crystal & symmetry & case & theory & remark & result \\
\hline
TiPtSe3Te & P3m1 & neutral H interstitial, 24-atom cell & r²SCAN+D3(BJ) & - & average DOS within approximately ±0.4 eV of the Fermi level 0.460 states/eV per atom \\
monoclinic SnLa$_{4}$SbSe$_{2}$ & P2/m, #10 & neutral Sb-on-Se antisite (site 2 of 2), 32-atom supercell & PBEsol & - & average DOS within approximately ±0.4 eV of the Fermi level 0.378 states/eV per atom \\
L21 SnPd$_{2}$Zr & - & - & r²SCAN & - & average DOS within approximately ±0.4 eV of the Fermi level 0.427 states/eV per atom \\
IrAl6Si2 & P31m & neutral Ir-on-Al antisite (4-fold site), 27-atom cell & HISS+SOC & - & average DOS within approximately ±0.4 eV of the Fermi level 0.239 states/eV per atom \\
orthorhombic AlLa & Cmcm, #63 & Sn substituting for Al (10-fold site), substitution level 1/16 & r²SCAN & - & average DOS within approximately ±0.4 eV of the Fermi level 0.655 states/eV per atom \\
V2CrB6 & P6/mmm & Nb substituting for V, 1 in 12 & PBEsol & - & average DOS within approximately ±0.4 eV of the Fermi level 0.446 states/eV per atom; electron spin polarization in an energy window around E$_{F}$ 10.18 %; net spin magnetic moment per cell 5.206 Bohr magnetons; largest on-site spin moment 1.033 Bohr magnetons \\
Nb5Si4 & P63/mcm & As substituting for Si (8-fold site), 1 in 16 & HSE06 & - & average DOS within approximately ±0.4 eV of the Fermi level 0.435 states/eV per atom \\
rhombohedral Ti$_{4}$HfC$_{2}$N$_{3}$ & R3m, #160 & neutral Hf vacancy, 40-atom supercell & HSE06 & - & average DOS within approximately ±0.4 eV of the Fermi level 0.208 states/eV per atom \\
tetragonal diplatinum silicide & - & Co substituting for Pt, substitution level 1/16 & WC & doubtful: the cell's symmetry or starting geometry may have kept it from a lower structure & average DOS within approximately ±0.4 eV of the Fermi level 0.422 states/eV per atom \\
orthorhombic GaFe$_{4}$W$_{2}$V & Pmmm, #47 & - & PBEsol & - & average DOS within approximately ±0.4 eV of the Fermi level 0.966 states/eV per atom; electron spin polarization in an energy window around E$_{F}$ 51.08 %; G$_{VRH}$ 75.30 GPa; VRH Young's modulus 205.3 GPa; highest zone-center phonon frequency of the computed cell 275.4 cm⁻¹; largest on-site spin moment 1.491 Bohr magnetons \\
tetragonal InPd$_{6}$Sb & I4/mmm, #139 & - & optB86b-vdW & - & average DOS within approximately ±0.4 eV of the Fermi level 0.536 states/eV per atom \\
CrMn2C & Cmcm & neutral C vacancy, 24-atom cell & HSE06 & - & average DOS within approximately ±0.4 eV of the Fermi level 0.556 states/eV per atom \\
orthorhombic InCu$_{2}$Sb & Pmc2$_{1}$, #26 & - & GAM & doubtful: it relaxed to a cell whose proportions differ from the given one's by over 8% & average DOS within approximately ±0.4 eV of the Fermi level 0.347 states/eV per atom \\
rhombohedral Ti$_{5}$C$_{3}$P$_{2}$ & R$\bar{3}$m, #166 & - & TASK & - & average DOS within approximately ±0.4 eV of the Fermi level 0.366 states/eV per atom \\
monoclinic PbIn$_{19}$Zr$_{8}$Mg$_{4}$ & Cm, #8 & - & r²SCAN+SOC & - & average DOS within approximately ±0.4 eV of the Fermi level 0.428 states/eV per atom \\
Hf5ZrCo4 & P4/mmm & - & PBEsol & - & average DOS within approximately ±0.4 eV of the Fermi level 0.965 states/eV per atom; electron spin polarization in an energy window around E$_{F}$ -3.36 %; largest on-site spin moment 0.678 Bohr magnetons \\